Na2CuV2O4F6·2H2O (P21/c), (100) surface, ending in F over Na, from the bulk band edges | HSE06 | conduction band minimum below the vacuum level: 4.2 eV
triclinic B2 Fe1 Mn1 O6(1 0 2) (P1̄, triclinic), O-terminated, with O and MnFeB₂O₂ beneath, from the bulk band edges | HSE06 | conduction band minimum below the vacuum level: 5.5 eV
Li2Ag4P6O18·2H2O (P-1), (100) surface, ending in AgO2 over H, from the bulk band edges | r²SCAN | conduction band minimum below the vacuum level: 3.1 eV
tetragonal Al1 Pt2 Sb1 Ti2(1 0 1) (I4̄2d, tetragonal), terminated by a half-occupied layer of Pt, with TiSb beneath, from the bulk band edges | HSE06 | conduction band minimum below the vacuum level: 3.3 eV
cubic Ca2 F1 N1(1 0 0) (Fd3̄m, cubic), Ca-terminated, with NF beneath, from the bulk band edges | r²SCAN | conduction band minimum below the vacuum level: 0.7 eV
B20 RuGe(1 1 1), Ge-terminated, with 3 Ru beneath, from the bulk band edges | r²SCAN | conduction band minimum below the vacuum level: 4.7 eV
BaCu2GeS4 (P3121), (10-10) surface, ending in half a plane of S over S and Cu, from the bulk band edges | r²SCAN | conduction band minimum below the vacuum level: 3.4 eV
T-YTaO₄(1 1 2), O-terminated, with 2 O beneath, from the bulk band edges | HSE06 | conduction band minimum below the vacuum level: 2.5 eV
monoclinic Co1 Nb1 O4(0 1 0) (C2/m, monoclinic), Co1 Nb1 O4-terminated, with Co1 Nb1 O4 beneath, from the bulk band edges | HSE06 | conduction band minimum below the vacuum level: 4.2 eV
double perovskite Sr2AlTaO6 (Fm-3m), (100) surface, ending in AlTaO4 over Sr2O2, from the bulk band edges | HSE06 | conduction band minimum below the vacuum level: 1.8 eV
orthorhombic Cs2 Mn1 Sn1 Te4(0 1 1) (Fddd, orthorhombic), Cs-terminated, with Te beneath, from the bulk band edges | r²SCAN+rVV10 | conduction band minimum below the vacuum level: 2.9 eV
rhombohedral Ba3 Mg1 O6 Pt1(011̄2) (R3̄c, rhombohedral), O-terminated, with Ba beneath, from the bulk band edges | HSE06 | conduction band minimum below the vacuum level: 0.6 eV